First-principles data

* La9Co2Sn3 (P-3m1): DFT (r2SCAN) formation energy -0.5 eV/atom
* TiTaN2 (R-3m), double counting: following, bands: r2scan, kelvin: 600, wavelength: 633: r²SCAN+DMFT at 600 K with no U on the anions, paramagnetic, from the conductivity under 0.5 eV plasma energy of the conductivity under 0.5 eV by DMFT 8.75 eV
* monoclinic WCaSr2O6, (111) facet: DFT (r2SCAN) surface energy 1.2 J/m2
* Pd6Co7 (No. 166): DFT (r2SCAN) net magnetic moment 1.2 μB/atom
* SnAl4Sb2Se (No. 121): r²SCAN+rVV10 density 4.08 g/cm³, energy above competing phases 72 meV/atom, cohesive energy 3.60 eV/atom
* YSbTe (P4/nmm): r²SCAN+rVV10 shear modulus 33 GPa, Young's modulus 84 GPa
* TaZr2C2 (No. 15), (010) facet: DFT (r2SCAN) surface energy 2.6 J/m2
* chalcopyrite ZnGeAs2: r²SCAN+rVV10 formation energy -0.2 eV/atom; vs experiment: formation enthalpy = -73.2 kJ/mol
* AlZnBS4 (No. 82): r²SCAN+rVV10 volume 18 Å³/atom
* SnZrO3 (No. 148): HSE06+D3 formation energy -2.5 eV/atom
* Mg2TeO5 (Cmcm): DFT (r2SCAN) formation energy -2.1 eV/atom
* Pb4Hf3TeO13 (R3m), (0001) surface: DFT (r2SCAN) (remark: may be polar) surface energy 1.0 J/m2
* AgYTe2 (No. 113): r²SCAN+rVV10 with independent particles and HSE06's gap spread of the onset of absorption between polarisations 0.27 eV, electronic permittivity by independent particles 9.29, absorption coefficient at 589 nm 2.49 per μm
* Sr2P6O17 (P21): DFT (r2SCAN) bulk modulus 31 GPa
* In2Ca3O6 (No. 26): DFT (r2SCAN) net magnetic moment 0.0 μB/atom
* arsenopyrite-type RuSbTe: strained cells' levels (r²SCAN, without spin-orbit coupling) electrons' deformation potential 2.9 eV